Computed values

crystal, space group, case, theory, result, measured
Lu₃AlC, Pm3̄m, constrained to the Sc₃AlC lattice, DFT-r2SCAN, mean distance to the nearest neighbour 2.438 Å; mean distance from the Lu site to its 2 nearest neighbours 2.251 Å, -
BaMgAsH, P3m1, constrained to the BaMgSbH lattice, DFT-r2SCAN, theoretical smallest direct gap 2.067 eV, -
As₂SSe₂, R3̄m, ε_biax = -2.25% in the (0001) plane, HSE06+D3(BJ), theoretical band gap 0.9 eV, unstrained As2SSe2 (amorphous): optical gap = 1.94 eV
MgAs₂O₆, P3̄1m, uniaxial [112̄0] strain of -1.6%, DFT (LDA), volume 10 Å³/atom, -